First-principles data

Task: estimate the PBEsol on HSE06 geometries result for a nearest-neighbor Cu_Zn–F_O pair in B4 ZnO (charge +1, spin 1/2, about Cs symmetry, nucleus: Zn with 4 O at 1.96 to 2.00 Å, 3.1 Å from the atom with the most spin, mean of 2 alike) (remark: the isotropic part lacks core polarization).
Answer: isotropic ⁶⁷Zn hyperfine coupling a -2.25 MHz and axial ⁶⁷Zn hyperfine coupling b (A∥ = a + 2b) -0.56 MHz

Task: estimate the PBEsol on HSE06 geometries result for Si on Ga's site next to Zn on Ga's site in InGaZnO4 (P2/m) (Ga and Zn ordered in rows, charge +1, spin 1/2, about C1 symmetry, nucleus: Zn with 4 O at 1.94 to 1.99 Å, 2.5 Å from the atom with the most spin) (remark: the isotropic part lacks core polarization).
Answer: isotropic ⁶⁷Zn hyperfine coupling a -13.2 MHz and axial ⁶⁷Zn hyperfine coupling b (A∥ = a + 2b) 4.72 MHz